Computed values

Within hybrid DFT (HSE06), a neutral W vacancy (site 3 of 4) in TaW2N3 (P3m1) (48-atom cell, from the pure elements) (remark: doubtful: it includes the strain energy of another functional's geometry) is found to have a formation enthalpy of 0.28 eV.
Neutral H_i in ordered W0.5Mo0.5S2 (P-6m2) (24-atom host supercell, chemical potentials taken from the elemental phases) was studied in DFT (LDA) (remark: doubtful: it includes the strain energy of another functional's geometry), where its formation enthalpy equals 1.30 eV.
Neutral La_Ca in La2MgCa (P4mm) (32-atom host supercell, chemical potentials taken from the elemental phases) was studied in hybrid DFT (HSE06) (remark: doubtful: it includes the strain energy of another functional's geometry), where its formation enthalpy equals -0.20 eV.
Neutral Ag_i in In2AgAu9 (P4/mmm) (24-atom host supercell, chemical potentials taken from the elemental phases) was studied in DFT-PBEsol, where its formation enthalpy equals 3.91 eV.
Within DFT-PBEsol, a neutral O vacancy (site 1 of 4) in HfW2TiO8 (Imm2) (36-atom cell, from the pure elements) (remark: doubtful: the cell isn't fully relaxed) is found to have a formation enthalpy of 5.72 eV.
Neutral Zn_Ir in SnZnPdIr (I-4m2) (32-atom host supercell, chemical potentials taken from the elemental phases) was studied in SOGGA11, where its formation enthalpy equals 1.04 eV.
Neutral V_Ru (8-fold site) in Ru2TaTi (Cmmm) (24-atom host supercell, chemical potentials taken from the elemental phases) was studied in SevenNet-l3i5 (machine-learned potential), where its formation enthalpy equals 2.00 eV.
Neutral Mg_i in AlMg3Ba2 (R-3m) (24-atom host supercell, chemical potentials taken from the elemental phases) was studied in hybrid DFT (HSE06) (remark: doubtful: it includes the strain energy of another functional's geometry), where its formation enthalpy equals 0.49 eV.
Neutral vanadium on the Ta site in VNb4TaN6 (R3) (48-atom host supercell, chemical potentials taken from the elemental phases) was studied in BEEF-vdW (remark: doubtful: it includes the strain energy of another functional's geometry), where its formation enthalpy equals 0.19 eV.
Neutral V_Ru (site 3 of 3) in Al6Ru5 (C2/m) (Al-rich limit, 33-atom supercell) was studied in hybrid DFT (HSE06) (remark: doubtful: it includes the strain energy of another functional's geometry), where its formation enthalpy equals 0.19 eV.
Within DFT (r2SCAN), neutral V_Na in AlMg2NaS4 (I-42m) (64-atom host supercell, chemical potentials taken from the elemental phases) is found to have a formation enthalpy of 3.99 eV.
Within DFT (r2SCAN), neutral V_Au (site 1 of 3) in Sn3AgAu4Sr2 (P-4m2) (30-atom host supercell, chemical potentials taken from the elemental phases) is found to have a formation enthalpy of 0.77 eV.
Neutral V_Se (next to 2 Pd and 1 Sn) in a sheet of SnPdSe4 (36-atom host supercell, chemical potentials taken from the elemental phases) was studied in DFT-PBEsol, where its formation enthalpy equals 1.18 eV.
A neutral Y vacancy in YAuSi (P63/mmc) (24-atom cell, from the pure elements) was studied in rev-vdW-DF2 (remark: doubtful: it includes the strain energy of another functional's geometry), where its formation enthalpy equals 4.31 eV.
Within PET-OMat-S (machine-learned potential), neutral Sc_i in Sn2Sc6N (Fm-3m) (36-atom host supercell, chemical potentials taken from the elemental phases) is found to have a formation enthalpy of 4.14 eV.
Neutral V_Mo in Ru3MoTi4 (P4/mmm) (32-atom host supercell, chemical potentials taken from the elemental phases) was studied in PET-OMAD-S (machine-learned potential), where its formation enthalpy equals 1.76 eV.